Calculated properties

Formula	Symmetry	Case	Method	Result
Ba$_2$CaTi$_3$O$_9$	#65	shear strain of +2.4% between the [001] and [100] directions	HSE06+D3(BJ)-ATM	theoretical direct gap E$_g$,dir 3.337 eV
Pb$_2$TiNbO$_6$	#123	under an applied pressure of 5 GPa	rev-vdW-DF2	density of states within about 0.2 eV of the Fermi energy 0.231 states/eV per atom
LaGeAlTiO$_6$	#216	-	GGA-PBE	theoretical band gap E$_g$ 2.62 eV
Hf$_2$ZrVO$_8$	#65	(001)-plane biaxial strain: -2.4%	SCAN	theoretical band gap E$_g$ 0.60 eV